Calculated properties

When monoclinic PdNi3GeSi3 in Pm (at 16 gigapascals) is calculated with DFT-PBE, the density of states within about 0.2 eV of the Fermi level is 0.295 states/eV per atom. When rhombohedral ordered Ga0.6Al0.4As0.8Sb0.2 in R3m is calculated with PET-MAD-S 1.6 (machine-learned potential), the formation energy is -0.42 eV per atom.